First-principles data

InSb, point defect Y_In / r2SCAN+rVV10 with HSE06 band edges (remark: this method missed its lab check) / only stable charge state: 0.00 e
monoclinic P21/c phase of ZrO₂ with 6.25 cat.% Ge and an uncompensated O-vacancy site fraction of 3.12%, no applied stress, one SQS realization with cell contents Zr₃₀Ge₂O₆₂ / DFT (LDA) (remark: not checked against measurements) / computed electronic band gap (counting any defect levels): 2.12 eV
dissociation of adsorbed SiCl₂I into SiClI* and Cl* on Si-terminated t-MoSi₂(112) (tetragonal) / RPBE//rev-vdW-DF2 (remark: the saddle has no imaginary mode on a rigid slab) / forward activation barrier from the adsorbed reactant: 0.43 eV
Pd(111)/wz-Al₀.₆₇Sc₀.₃₃N(0001)/Pd(111) heterostructure under short-circuit conditions, single-domain ordered-alloy slab with 8 cation planes, minority cations forming zigzag chains, fcc palladium strained to fit the slab, atomically abrupt interfaces / PBEsol in Quantum ESPRESSO on r2SCAN+rVV10 geometries (remark: not checked against measurements) / out-of-plane internal field E_int in the film (positive if parallel to the polarization): -1.4 MV/cm
gas-phase dissociative ionization e⁻ + Hf(MeCp)(NMe2) → Hf(MeCp)⁺ + NMe2 + 2 e⁻ / B2GP-PLYP-D3(BJ)//ωB97X-D3(BJ) (remark: not checked against measurements; a ground state's spin is unsure) / reaction threshold energy from thermochemistry at 0 K: 9.80 eV
the gas-phase dissociation MgI(NH2) → Mg(NH2) + I / CCSD(T)//ωB97X-D3(BJ) (remark: not checked against measurements) / bond dissociation energy at 0 K: 3.49 eV
gaseous ethanol (EtOH), C atom (bonded to 3 H and C), single molecule in vacuum / r2SCAN+rVV10 / d(C–H): 1.09 Å / C–C bond length: 1.51 Å
amorphous In-Ga-Zn oxide (In:Ga:Zn = 4:2:3), O atom (neighbours Ga at 1.83 Å (which has 4 O), In at 2.19 Å (6 O), In at 2.24 Å (6 O), Zn at 2.33 Å (5 O)), defect-free, quenched sample 3 / DFT (r2SCAN) (remark: not checked against measurements; a learned potential made the glass) / ΔE_B(O 1s, initial state) with respect to the pristine-film O average: 0.19 eV
amorphous In-Zn-O with In:Zn = 1:5, O atom (bonded to 4 Zn at 1.95 to 2.03 Å), pristine, quenched model 1 / LAK on r2SCAN geometries (remark: such values missed their lab check; a learned potential made the glass) / NQCC C_Q for ¹⁷O: -2.01 MHz
m-ZrO₂, point defect Sb_Zr, μ_i = μ_i(pure element) for every species / rev-vdW-DF2 with HSE06 band edges (remark: not checked against measurements) / defect formation energy at mid-gap: 7.19 eV / preferred defect charge q with the electron chemical potential at mid-gap: 1 e
α-cristobalite SiO₂(101) surface with 4.9 single silanol groups per nm², band of the Hf-Cl stretch of Cl bonded to Hf (one mode per cell) at the reacting site after the step O-HfCl3* + H2O → O-HfCl2(OH)* + HCl (earlier: HfCl4 binds at O-H and loses Cl as HCl), cell area 1.6 nm² / DFT-PBEsol (remark: not checked against measurements; the product may have lower forms; less sure, as it couples to atoms that were held) / infrared band strength per cell for out-of-plane polarisation: 40 km/mol
Si(100)-(2×1), with one H on each dimer atom, band of the Si-H stretch of SiH bonded to three Si (one mode per cell) at the reacting site after the step Si-H* + SiMe3Cl → Si-SiMe3* + HCl, 1.2 nm² cell / r2SCAN+rVV10 (remark: not checked against measurements; this method's intensities are noisy on Si and Ge, and weak ones by twofold or more; the product may have lower forms) / infrared band strength per cell for out-of-plane polarisation: 13 km/mol